Computed values

In₂TeS [Pmn2₁, no. 31]
functional: LAK
harmonic mean of the directional hole effective masses: 0.362 m_e

ScIn₃O₆ [R32, no. 155]
functional: DFT (PBEsol)
density: 6.447 g/cm³
avg. NN distance r_NN: 2.104 Å
a-axis length: 5.462 Å
length of lattice vector c: 29.03 Å
average distance between Sc and its 6 nearest neighbours: 2.131 Å